## vapor-phase conversion of NbF5 and SiH2Cl2 into NbHF4 and SiHCl2F by exchange of ligands
transition-state theory with Eckart tunneling on PBE0-D3(BJ)//ωB97X-D3(BJ) results
remark: not checked against measurements
log10 of the rate constant in cm³ molecule⁻¹ s⁻¹ (100 °C, high-pressure limit): -23.7
log10 of the rate constant in cm³ molecule⁻¹ s⁻¹ (200 °C, high-pressure limit): -21.8
log10 of the rate constant in cm³ molecule⁻¹ s⁻¹ (300 °C, high-pressure limit): -20.6
log10 of the rate constant in cm³ molecule⁻¹ s⁻¹ (400 °C, high-pressure limit): -19.7

## Ga-Zn-O in the amorphous phase (Ga:Zn at. ratio 5:1), O atom (neighbours Ga at 1.77 Å (which has 4 O), Ga at 1.79 Å (4 O)), defect-free, quenched sample 2
r²SCAN ΔSCF results
remark: not checked against measurements; a learned potential made the glass
core-level O 1s binding-energy shift (relative to its element's mean in the defect-free film): -0.89 eV

## step from cyclo[CCHCHCHCHCH]* and O* (initial state) to cyclo[CCCHCHCHCH]* and OH* (final state) on the Ru(10-15) facet
harmonic transition-state theory on RPBE//rev-vdW-DF2 results
log10 of the forward rate constant in s⁻¹ (200 °C, per site at unit coverages): -3.4
log10 of the forward rate constant in s⁻¹ (300 °C, per site at unit coverages): -0.5
log10 of the forward rate constant in s⁻¹ (400 °C, per site at unit coverages): 1.5
log10 of the backward rate constant in s⁻¹ (300 °C, per site at unit coverages): 2.5

## gas-phase dissociation Mo(Me-amd)⁺ → Mo + Me-amd⁺ (rearranged), Me-amd: N,N'-dimethylacetamidinato
ωB97M-V//ωB97X-D3(BJ) results
remark: not checked against measurements
dissociation energy at 0 K: 5.68 eV

## Si3H8 adsorbed on Si-terminated Mo3Si(110)
detailed balance with unit sticking on RPBE//rev-vdW-DF2 results
remark: the same calculation in rev-vdW-DF2 missed its lab check on binding energies
log10 of the desorption rate constant in s⁻¹ (200 °C): 9.2
log10 of the desorption rate constant in s⁻¹ (300 °C): 11.0
log10 of the desorption rate constant in s⁻¹ (400 °C): 12.2

## Σ75 (7-51)[11-2] symmetric tilt grain boundary in rock-salt HfN
RPBE results
remark: not checked against measurements
grain boundary energy: 1.640 J/m²

## 3C-SiC, Mo on the Si site, charge +2, no free-carrier scattering, 1e20 defects/cm³, 300 K, relaxation-time approximation
HSE06 (partly with r²SCAN force constants) + T-matrix and Boltzmann transport results
remark: the same calculation in r2SCAN missed its lab check on dopants that give free carriers; the defect's scattering is probably a little low; may not be converged in the phonon mesh; from a small supercell, whose images affect the defect strongly
phonon frequency (below which 50% of the heat is carried): 2.1 THz
phonon mean free path (below which 50% of the heat is carried): 2400 nm

## Heusler LiAg2In (space group No. 225)
LAK results
remark: not checked against measurements
Fermi surface area summed over both spins: 32.3 Å⁻²
mean Fermi velocity: 13.6 ×10⁵ m/s
density of states at the Fermi level: 0.266 states/(eV atom)

## gaseous Cu(acac)2, name: bis(acetylacetonato)copper
r²SCAN-D4//ωB97X-D3(BJ) results
remark: not checked against measurements
vertical ionization energy: 7.52 eV
vertical electron affinity: 0.41 eV
adiabatic electron affinity: 1.00 eV
anion vertical detachment energy: 2.14 eV

## the reaction CH2OH* → CHOH* + H* on Mo(111)
harmonic transition-state theory on optB88-vdW//rev-vdW-DF2 results
remark: the same calculation in rev-vdW-DF2 missed its lab check on barriers
log10 of the forward rate constant in s⁻¹ (200 °C): 7.1
log10 of the forward rate constant in s⁻¹ (300 °C): 8.1
log10 of the forward rate constant in s⁻¹ (400 °C): 8.9
log10 of the backward rate constant in s⁻¹ (300 °C, per site at unit coverages): 6.8

## gas-phase reaction e + CF3CH2CF3 → CF3CHCF3⁺ + H + 2e with rearrangement of the fragment ion, parent molecule: 1,1,1,3,3,3-hexafluoropropane
CCSD(T)//ωB97X-D3(BJ) results
thermochemical threshold energy at 0 K: 13.91 eV

## NO adsorbed on fluorinated monoclinic ZrO2(-111), with 18.0 F per nm², coverage 0.75 per nm², intact
RPBE-D3//r²SCAN+rVV10 results
remark: not checked against measurements; the surface is metastable, as it has a lower form
adsorption energy (negative if bound): -0.19 eV

## hydroxylated (101) face of α-cristobalite (SiO2) bearing 4.9 Q³ silanols per nm², etch step (*O)3Si(CH3) + H2O(g) → (*O)3Si(OH) + CH4(g) (H2O replacing CH3), 1.63 nm² cell
transition-state theory on RPBE//r²SCAN+rVV10 results
remark: r2SCAN+rVV10 missed its lab check on barriers
log10 of the rate of crossing the barrier in s⁻¹ (from the gas at 1 Torr, per free site, 25 °C): -32.9
log10 of the rate of crossing the barrier in s⁻¹ (from the gas at 1 Torr, per free site, 250 °C): -18.1
log10 of the rate of crossing the barrier in s⁻¹ (from the gas at 1 Torr, per free site, 600 °C): -10.0
log10 of the rate constant of crossing the barrier in s⁻¹ (from the adsorbed state, 25 °C): -27.7
log10 of the rate constant of crossing the barrier in s⁻¹ (from the adsorbed state, 250 °C): -10.6
log10 of the rate constant of crossing the barrier in s⁻¹ (from the adsorbed state, 600 °C): -1.5

## C (space group Fd-3m), Cl on C's site
r²SCAN with HSE06 band edges results
remark: an unsure finite-size correction; the host's gap may be too narrow
transition level above valence band (+2/+1): 1.49 eV
transition level below conduction band (+2/+1): 3.81 eV

## silicon–carbon bond cleavage by HF under aqueous conditions for SiC or SiCO modeled as the cluster Si(OH)3-CH2SiH3, 2 further explicit waters, etchant at 1 mol/L, dissociative path
ωB97M-V/SMD//B3LYP-D4 results
remark: this method missed its lab check
electronic energy of the reactant complex relative to the separated reactants: -36.1 kJ/mol
electronic energy of the first transition state relative to the separated reactants (Si-C breaks and 2 H transfers): 110.4 kJ/mol
electronic energy of the intermediate relative to the separated reactants (with the bond broken and nothing in its place): 75.7 kJ/mol
electronic energy of the second transition state relative to the separated reactants (Si-F forms and 2 H transfers): 95.2 kJ/mol
electronic energy of the product complex relative to the separated reactants: -138.6 kJ/mol

## one W atom on a free-standing octahedral (1T) TiS2 monolayer missing one S atom from its upper face
r²SCAN+rVV10 results
remark: this method missed its lab check
binding energy (at its deepest site, against the free atom, positive if bound): 6.24 eV
energy relative to bulk W (at its deepest site): 2.12 eV
energy relative to an adatom on the pristine sheet (at its deepest site): -0.82 eV